Calculated properties

formula; symmetry; method; remark; directionally averaged hole effective mass (harmonic mean) [m_e]
MgUSr2O6; Fm-3m; TASK; doubtful; 4.587